formula  space group  system  functional  remark  formation energy [eV]
Pb₄SeTe₃  Pmmm, no. 47  neutral vacant lead site (Va_Pb) (site 3 of 3), vs. pure elements, 32 atoms/cell  r2SCAN meta-GGA  doubtful  2.32
Y3Zn4Al7  P-1  neutral Y-on-Al antisite (next to 5 Al, 2 Y and 3 Zn), 28-atom cell, from the pure elements  GGA-PBEsol  -  1.48
Nb4GaS8  F-43m  neutral O interstitial, 26-atom cell, from the pure elements  SevenNet-0 (machine-learned potential)  doubtful  -0.77
TaW₂MoAs₆  Cm, no. 8  neutral tungsten-on-arsenic antisite (W_As) (next to 1 Mo and 3 W), vs. pure elements, 30 atoms/cell  MS-B86bl  doubtful: it includes the strain energy of another functional's geometry  3.23
RuNiCu₈Al₂  P3m1, no. 156  neutral ruthenium-on-copper antisite (Ru_Cu) (site 8 of 8), vs. pure elements, 36 atoms/cell  optPBE-vdW  -  -0.10
Hf₂TaSSe₅  P3m1, no. 156  neutral vacant selenium site (Va_Se) (site 5 of 5), vs. pure elements, 36 atoms/cell  r2SCAN+D3(BJ)-ATM  -  4.04
Ni6In2SnSb  Pmm2  neutral Ni vacancy (next to 2 In, 6 Ni, 2 Sb and 1 Sn), 30-atom cell, from the pure elements  OFR2  doubtful: it includes the strain energy of another functional's geometry  -0.37
InGa₆AlSb₈  P1, no. 1  neutral vacant antimony site (Va_Sb) (site 7 of 8), vs. pure elements, 32 atoms/cell  r2SCAN meta-GGA  -  3.25
Ca3Cu8Ga3  P-1  neutral Ca vacancy (4-fold site), 28-atom cell, from the pure elements  r2SCAN meta-GGA  doubtful: it includes the strain energy of another functional's geometry  2.67
Cd6HgTe7  R3m  neutral Cd vacancy (site 5 of 6), 42-atom cell, from the pure elements  rMS-RPBEl  doubtful: it includes the strain energy of another functional's geometry  2.52
Hf₂NbVN₄  Cm, no. 8  neutral vacant vanadium site (Va_V), vs. pure elements, 32 atoms/cell  OFR2  doubtful: it includes the strain energy of another functional's geometry  0.89
TiTaSn4  I4/mcm  neutral Ta vacancy, 24-atom cell, from the pure elements  GGA-PBEsol  doubtful  1.02
BaZnCr₂O₈  R3̄, no. 148  neutral barium-on-zinc antisite (Ba_Zn), vs. pure elements, 48 atoms/cell  HSE06 hybrid DFT  doubtful: it includes the strain energy of another functional's geometry  -2.72
Fe₄Pt₃Ni₉  Cmmm, no. 65  neutral vacant iron site (Va_Fe) (next to 8 Ni and 4 Pt), vs. pure elements, 32 atoms/cell  r2SCAN meta-GGA  -  1.47
Y6ZnGeN8  P-42m  neutral Zn-on-Y antisite (site 3 of 3), 32-atom cell, from the pure elements  GGA-PBEsol  -  4.70
Nb₅B₂As  Fmmm, no. 69  neutral vacant boron site (Va_B), vs. pure elements, 32 atoms/cell  GGA-PBEsol  -  3.44
BaFeN3  P-1  neutral N vacancy (site 1 of 3), 30-atom cell, from the pure elements  optB88-vdW  doubtful: it includes the strain energy of another functional's geometry  1.41
NaCaYF6  P3  neutral F vacancy (next to 2 Ca, 8 F, 1 Na and 1 Y), 27-atom cell, from the pure elements  GGA-PBEsol  -  6.57
In₈Te₄Se₃S  Pm, no. 6  neutral vacant tellurium site (Va_Te) (site 1 of 4), vs. pure elements, 32 atoms/cell  DFT-LDA  doubtful: it includes the strain energy of another functional's geometry  2.04
Sn₅GeSi₄  Cm, no. 8  neutral interstitial germanium (Geᵢ), vs. pure elements, 30 atoms/cell  SOGGA  -  2.37
ZrPd₆Zn  P4/mmm, no. 123  neutral palladium-on-zinc antisite (Pd_Zn), vs. pure elements, 32 atoms/cell  r2SCAN meta-GGA  -  1.27
Mg₃Y₃IrCuZn  P3, no. 143  neutral magnesium-on-yttrium antisite (Mg_Y), vs. pure elements, 27 atoms/cell  PET-MAD-S 1.6 (machine-learned potential)  -  0.93
Fe₁₃Ir₃  P4/mmm, no. 123  neutral vacant iron site (Va_Fe) (site 2 of 4), 32-atom supercell, Ir-rich conditions  PET-OMat-S (machine-learned potential)  -  1.95
Sn₂Si₆C₅Ge₃  Pm, no. 6  neutral germanium-on-tin antisite (Ge_Sn) (next to 3 C and 1 Ge), vs. pure elements, 32 atoms/cell  PET-MAD-S 1.6 (machine-learned potential)  -  -0.39
Sr₃Ca₂Sb₃  P6₃/mcm, no. 193  neutral vacant antimony site (Va_Sb), vs. pure elements, 32 atoms/cell  MACE-MPA-0 (machine-learned potential)  -  3.24
TaFePt2  P4/mmm  neutral Ta vacancy, 32-atom cell, from the pure elements  SevenNet-l3i5 (machine-learned potential)  -  1.74
Ag₅InF₈  I4̄, no. 82  neutral interstitial fluorine (Fᵢ), vs. pure elements, 28 atoms/cell  GGA-PBEsol  -  -0.84
Y5Bi4S  I4/m  neutral S-on-Bi antisite, 30-atom cell, from the pure elements  r2SCAN meta-GGA  -  -1.74
Y2O2Te  I4/mmm  neutral H interstitial, 25-atom cell, from the pure elements  HSE06 hybrid DFT  doubtful: it includes the strain energy of another functional's geometry  1.46
TiRuO3  R-3  neutral C interstitial, 40-atom cell, from the pure elements  rev-vdW-DF2  doubtful: it includes the strain energy of another functional's geometry  3.98
ScPbIO₆  P312, no. 149  neutral interstitial fluorine (Fᵢ), vs. pure elements, 27 atoms/cell  WC  doubtful: it includes the strain energy of another functional's geometry  -1.11
SrIn₄Ga₃  P4/mmm, no. 123  neutral vacant strontium site (Va_Sr), vs. pure elements, 32 atoms/cell  BEEF-vdW  doubtful: it includes the strain energy of another functional's geometry  1.67